DFT results

Within r2SCAN on HSE06 geometries, Ga on Si's site next to N on O's site in alpha-quartz SiO2 in P3221 (charge -1, spin 1/2, about C1 symmetry, nucleus: O with 2 Si at 1.61 to 1.63 Å, 2.68 Å from the atom with the most spin) (remark: in a test radical the isotropic part was over 25% off the all-electron value) is found to have an isotropic hyperfine parameter a for ¹⁷O of -6.29 MHz and an anisotropic ¹⁷O hyperfine coupling constant b (A∥ = a + 2b) of -7.15 MHz.